{"compound": "WVS4", "space_group": "P-6m2", "system": "Ga substituting for V, 1 in 4", "method": "MACE-MPA-0 (machine-learned potential)", "remark": "doubtful: it includes the strain energy of another functional's geometry", "substitution energy [eV]": 2.83}
{"compound": "MoS4W", "space_group": "C2/m", "system": "2D sheet, 3 layers", "method": "HSE06@PBE", "electron affinity [eV]": 3.87}
{"compound": "cobalt", "system": "film with its surfaces parallel to the (001) planes, about 14 Å thick", "method": "r2SCAN", "net moment [μB/atom]": 1.83}
{"compound": "Ge2O8SiSn", "space_group": "P2", "method": "PBEsol", "mean distance from Ge to its 6 nearest neighbours [Å]": 1.915, "mean distance from Si to its 6 nearest neighbours [Å]": 1.808}
{"compound": "ScAlN2", "space_group": "P3m1", "system": "Cd substituting for Al, 11.1% Cd", "method": "PBE", "calculated widest gap near the Fermi level [eV]": 2.625, "calculated gap between filled and empty levels [eV]": 0.000}
{"compound": "CdB4Sn", "space_group": "Pmmm", "system": "Al substituting for Cd, 1 in 4", "method": "r2SCAN", "substitution energy [eV]": -0.60}
{"compound": "AsIn4Sb3", "space_group": "P-43m", "system": "neutral indium-site vacancy (V_{In}), 32-atom cell", "method": "PBE", "remark": "doubtful: the moment doesn't fit the electron count, so bands are partly filled on this k-mesh", "calculated gap between filled and empty levels [eV]": 0.000}
{"compound": "(110) germania surface", "space_group": "C222_1", "system": "4.4 Å film", "method": "PBE+D3(BJ)", "ionization energy [eV]": 8.25}
{"compound": "(001) GaInS3 surface", "space_group": "C2/m", "system": "14.0 Å film", "method": "PBEsol", "work function [eV]": 5.62}
{"compound": "monoclinic silver carbonate", "method": "PBE", "shortest distance between two atoms [Å]": 1.295}
{"compound": "(111) Cl6Tl2W surface", "space_group": "Fm-3m", "system": "17.4 Å film", "method": "PBEsol", "work function [eV]": 4.55}
{"compound": "BaCd3O4", "space_group": "Pm-3m", "method": "PBE", "calculated band gap [eV]": 0.00}
{"compound": "(100) Ag3CsS2 surface", "space_group": "C2/m", "system": "7.3 Å film", "method": "r2SCAN", "ionization energy [eV]": 4.22}
{"compound": "ScGe2SbTe5", "space_group": "P3m1", "system": "P substituting for Te (next to 3 Ge and 3 Sc), 20% P", "method": "LDA", "calculated gap between filled and empty levels [eV]": 0.000}
{"compound": "Al8CdCu3", "space_group": "Cmmm", "system": "silver replacing copper (Ag_{Cu}) (site 2 of 2), 1 in 6", "method": "PBE", "remark": "doubtful: it includes the strain energy of another functional's geometry", "substitution energy [eV]": 0.55}
{"compound": "(11-20) Ga2InN4Sc surface", "space_group": "P3m1", "system": "6.7 Å film", "method": "LDA", "ionization energy [eV]": 5.23}